Calculated properties

r2SCAN gives CaCuAu (P-6m2) an interband ε$_2$ at 0.5 eV of 38, an interband ε$_2$ at 0.75 eV of 7.9, an interband ε$_2$ at 1 eV of 3.6, an interband ε$_2$ at 1.25 eV of 6.9, an interband ε$_2$ at 1.5 eV of 19 and an interband ε$_2$ at 2 eV of 7.1.

r2SCAN predicts that rhombohedral Ca$_2$Mg$_2$Zn (R$\bar{3}$m, rhombohedral) has an interband ε$_2$ at 3 eV of 5.3 and an interband ε$_2$ at 5 eV of 2.3.

r2SCAN predicts that orthorhombic Pd$_5$RhZn$_6$ (Cmmm, orthorhombic) has an interband ε$_2$ at 0.5 eV of 40, an interband ε$_2$ at 0.75 eV of 25, an interband ε$_2$ at 1 eV of 21, an interband ε$_2$ at 1.25 eV of 16, an interband ε$_2$ at 1.5 eV of 16 and an interband ε$_2$ at 2 eV of 14.

r2SCAN gives tetragonal Au$_4$InLa$_2$Si$_3$ (P$\bar{4}$m2, tetragonal) an interband ε$_2$ at 3 eV of 14 and an interband ε$_2$ at 5 eV of 7.9.

r2SCAN predicts that tetragonal GaNiTi$_2$ (P4/mmm, tetragonal) has an interband ε$_2$ at 0.5 eV of 59, an interband ε$_2$ at 0.75 eV of 34, an interband ε$_2$ at 1 eV of 35, an interband ε$_2$ at 1.25 eV of 25, an interband ε$_2$ at 1.5 eV of 23 and an interband ε$_2$ at 2 eV of 20.

r2SCAN predicts that tetragonal AlCu$_2$GaLa (I$\bar{4}$m2, tetragonal) has an interband ε$_2$ at 3 eV of 9.5 and an interband ε$_2$ at 5 eV of 7.7.

r2SCAN+rVV10 gives monoclinic AsBiTe$_2$Y$_4$ (P2/m, monoclinic) an interband ε$_2$ at 0.5 eV of 11, an interband ε$_2$ at 0.75 eV of 6.3, an interband ε$_2$ at 1 eV of 7.1, an interband ε$_2$ at 1.25 eV of 4.3, an interband ε$_2$ at 1.5 eV of 3.4 and an interband ε$_2$ at 2 eV of 4.9.

r2SCAN gives orthorhombic Au$_3$Ca$_2$Pd$_3$ (Pmmm, orthorhombic) an interband ε$_2$ at 3 eV of 11 and an interband ε$_2$ at 5 eV of 4.9.

r2SCAN gives MoRu3 (Imm2) an interband ε$_2$ at 0.5 eV of 125, an interband ε$_2$ at 0.75 eV of 64, an interband ε$_2$ at 1 eV of 50, an interband ε$_2$ at 1.25 eV of 49, an interband ε$_2$ at 1.5 eV of 44 and an interband ε$_2$ at 2 eV of 46.

r2SCAN gives CeScSi (I4/mmm) an interband ε$_2$ at 3 eV of 12 and an interband ε$_2$ at 5 eV of 8.5.

r2SCAN gives monoclinic Ga$_8$Pt$_2$Rh (C2/m, monoclinic) an interband ε$_2$ at 0.5 eV of 101, an interband ε$_2$ at 0.75 eV of 57, an interband ε$_2$ at 1 eV of 39, an interband ε$_2$ at 1.25 eV of 32, an interband ε$_2$ at 1.5 eV of 26 and an interband ε$_2$ at 2 eV of 22.

r2SCAN+rVV10 predicts that orthorhombic La$_5$P$_2$Sn$_2$ (Cmce, orthorhombic) has an interband ε$_2$ at 3 eV of 12 and an interband ε$_2$ at 5 eV of 8.1.

r2SCAN gives monoclinic Ag$_4$Au$_2$Sr$_3$ (C2/m, monoclinic) an interband ε$_2$ at 0.5 eV of 52, an interband ε$_2$ at 0.75 eV of 16, an interband ε$_2$ at 1 eV of 7.9, an interband ε$_2$ at 1.25 eV of 10, an interband ε$_2$ at 1.5 eV of 16 and an interband ε$_2$ at 2 eV of 12.

r2SCAN predicts that TiVMoCo (P4mm) has an interband ε$_2$ at 0.5 eV of 77, an interband ε$_2$ at 0.75 eV of 59, an interband ε$_2$ at 1 eV of 45, an interband ε$_2$ at 1.25 eV of 44, an interband ε$_2$ at 1.5 eV of 49 and an interband ε$_2$ at 2 eV of 34.

r2SCAN gives cubic AlCoCrIr (F$\bar{4}$3m, cubic) an interband ε$_2$ at 0.5 eV of 42, an interband ε$_2$ at 0.75 eV of 16, an interband ε$_2$ at 1 eV of 38, an interband ε$_2$ at 1.25 eV of 18, an interband ε$_2$ at 1.5 eV of 16 and an interband ε$_2$ at 2 eV of 18.

r2SCAN gives trigonal Al$_3$Pd$_2$Rh (P$\bar{3}$m1, trigonal) an interband ε$_2$ at 3 eV of 6.7 and an interband ε$_2$ at 5 eV of 5.2.